Computed values

Ge2 Si1 in P3m1, -2.25% biaxial strain in the (0001) plane
functional: DFT-r2SCAN
energy difference ΔE with respect to the unstrained lattice: 14.96 meV/atom
mean in-plane stress σ∥ (positive = tensile): -4.938 GPa

As1 In6 P4 Sb1 in Cm, -1.5% biaxial strain in the (010) plane
functional: SevenNet-0 (machine-learned potential)
energy difference ΔE with respect to the unstrained lattice: 3.117 meV/atom
mean in-plane stress σ∥ (positive = tensile): -1.179 GPa

Cr1 Se4 Te2 W2 in P3m1, -2.4% uniaxial strain along [0001]
functional: r2SCAN+rVV10
remark: not the ground state; doubtful
energy difference ΔE with respect to the unstrained lattice: 1.933 meV/atom
uniaxial tensile stress (negative in compression): -1.240 GPa

zincblende BP in F-43m, -1.6% uniaxial strain along [001]
functional: optB88-vdW
energy difference ΔE with respect to the unstrained lattice: 2.979 meV/atom
uniaxial tensile stress (negative in compression): -4.934 GPa

Br6 Li1 Rb2 Rh1 in P-3m1, +3% uniaxial strain along [11-20], other dimensions held
functional: SevenNet-0+D3(BJ) (machine-learned potential)
energy difference ΔE with respect to the unstrained lattice: 1.803 meV/atom
uniaxial tensile stress (negative in compression): 0.632 GPa

K4InI3Br2 in C2/m, +1% uniaxial strain along [010]
functional: DFT-r2SCAN
energy difference ΔE with respect to the unstrained lattice: 0.404 meV/atom
uniaxial tensile stress (negative in compression): 0.308 GPa

CuSiO3 in Pmma, +0.5% biaxial strain in the (001) plane
functional: SevenNet-0+D3(BJ) (machine-learned potential)
remark: not the ground state
energy difference ΔE with respect to the unstrained lattice: 0.254 meV/atom
mean in-plane stress σ∥ (positive = tensile): 0.710 GPa

Ag1 O4 V1 Zn1 in I-4, -0.8% biaxial strain in the (100) plane
functional: DFT (LDA)
energy difference ΔE with respect to the unstrained lattice: 0.396 meV/atom
mean in-plane stress σ∥ (positive = tensile): -0.552 GPa

Ga1 In1 P1 Sb1 in Pmm2, +2% biaxial strain in the (100) plane
functional: WC
energy difference ΔE with respect to the unstrained lattice: 8.062 meV/atom
mean in-plane stress σ∥ (positive = tensile): 2.313 GPa

Ca1 Mg2 N2 in P-3m1, -2.25% uniaxial strain along [0001]
functional: DFT-r2SCAN
energy difference ΔE with respect to the unstrained lattice: 3.753 meV/atom
uniaxial tensile stress (negative in compression): -3.953 GPa

As1 B5 P3 Sb1 in R3m, +3.6% shear strain between [1-100] and [0001]
functional: DFT-r2SCAN
energy difference ΔE with respect to the unstrained lattice: 6.635 meV/atom
shear stress τ: 4.384 GPa

ZrSSe in P21/m, -1.5% biaxial strain in the (100) plane
functional: PET-OMAD-S+D3(BJ) (machine-learned potential)
energy difference ΔE with respect to the unstrained lattice: 4.333 meV/atom
mean in-plane stress σ∥ (positive = tensile): -2.132 GPa

Cs2SeI4 in I4/mmm, +3% biaxial strain in the (001) plane, other dimensions held
functional: r2SCAN+D4
energy difference ΔE with respect to the unstrained lattice: 4.836 meV/atom
mean in-plane stress σ∥ (positive = tensile): 0.463 GPa

Bi1 O8 Sb3 in C2, +1% biaxial strain in the (001) plane
functional: MS1
energy difference ΔE with respect to the unstrained lattice: 1.796 meV/atom
mean in-plane stress σ∥ (positive = tensile): 2.232 GPa

In2Ga2AsSb3 in Pmm2, +1% biaxial strain in the (100) plane
functional: SevenNet-0 (machine-learned potential)
energy difference ΔE with respect to the unstrained lattice: 1.157 meV/atom
mean in-plane stress σ∥ (positive = tensile): 0.595 GPa

Al2 Ga1 N4 Sc1 in Pm, -1.5% biaxial strain in the (100) plane
functional: DFT-PBEsol
energy difference ΔE with respect to the unstrained lattice: 5.597 meV/atom
mean in-plane stress σ∥ (positive = tensile): -5.234 GPa